Formula  Symmetry  System  Functional  Heat of solution of Mg [eV]  Heat of solution of Mg at saturation [eV]  Change of volume by one atom of Mg [Å³]
Hf4InN  P2/m, No. 10  dilute Mg dopant  r2SCAN meta-GGA  0.19  0.19  -0.3
V5SiC2  I4/mcm, No. 140  dilute Mg dopant  r2SCAN meta-GGA  2.00  2.00  3.9